Calculated properties

Within PET-OMat-S (machine-learned potential), AgCuAu2Sn2 in Immm (+2% uniaxial strain along [100], other dimensions held) is found to have an energy relative to the unstrained cell of 2.341 meV/atom and a uniaxial stress, positive in tension of 1.894 GPa.
antifluorite Mg2C (-1% uniaxial strain along [111]) was studied in PET-OMat-S (machine-learned potential), where its energy relative to the unstrained cell equals 0.507 meV/atom and its uniaxial stress, positive in tension equals -1.190 GPa.
Within PET-OMat-S (machine-learned potential), paramontroseite VO2 in Pnma (+2% uniaxial strain along [001], other dimensions held) (remark: doubtful: it relaxed to a cell whose proportions differ from the given one's by over 8%) is found to have an energy relative to the unstrained cell of 1.720 meV/atom and a uniaxial stress, positive in tension of 2.340 GPa.
Within r²SCAN+D3(BJ), triclinic C9H5N in P-1 (+1.5% biaxial strain in the (010) plane) is found to have an energy relative to the unstrained cell of 0.642 meV/atom and a mean in-plane stress, positive in tension of 0.624 GPa.
Within PET-MAD-S 1.6+D3(BJ) (machine-learned potential), triclinic As2S3 in P-1 (+1.5% uniaxial strain along [010]) is found to have an energy relative to the unstrained cell of 0.394 meV/atom and a uniaxial stress, positive in tension of 0.277 GPa.
monoclinic In2HfSiO7 in Cm (-0.8% uniaxial strain along [001]) was studied in PET-OMAD-S (machine-learned potential), where its energy relative to the unstrained cell equals 0.279 meV/atom and its uniaxial stress, positive in tension equals -0.795 GPa.
Within r²SCAN+D3(BJ)+SOC, tetragonal Na2UF8 in I4/mmm (+3.6% biaxial strain in the (001) plane, other dimensions held) is found to have an energy relative to the unstrained cell of 5.586 meV/atom and a mean in-plane stress, positive in tension of 1.593 GPa.
Within BLYP, double perovskite Cs2NaYBr6 (-0.8% biaxial strain in the (001) plane) is found to have an energy relative to the unstrained cell of 0.545 meV/atom and a mean in-plane stress, positive in tension of -0.294 GPa.
Within GGA-PBEsol, trigonal LiCaLuF6 in P3 (+1.6% uniaxial strain along [1-100]) is found to have an energy relative to the unstrained cell of 0.539 meV/atom and a uniaxial stress, positive in tension of 1.364 GPa.
Within rev-vdW-DF2, Ga4Te2SeS in Pm (+2% uniaxial strain along [010], other dimensions held) is found to have an energy relative to the unstrained cell of 2.374 meV/atom and a uniaxial stress, positive in tension of 1.437 GPa.
Within MACE-MPA-0 (machine-learned potential), Ta2MnPd9 in I4/mmm (-1.2% uniaxial strain along [100]) (remark: not the ground state) is found to have an energy relative to the unstrained cell of 1.887 meV/atom and a uniaxial stress, positive in tension of -3.330 GPa.
Within PET-OMat-S (machine-learned potential), monoclinic La2Au2CuPt3 in Cm (-1.2% biaxial strain in the (001) plane) is found to have an energy relative to the unstrained cell of 2.361 meV/atom and a mean in-plane stress, positive in tension of -1.522 GPa.
Within DFT-LDA, graphite (C) in P6_3/mmc (+1.5% shear strain between [11-20] and [0001]) is found to have an energy relative to the unstrained cell of 0.033 meV/atom and a shear stress of 0.084 GPa.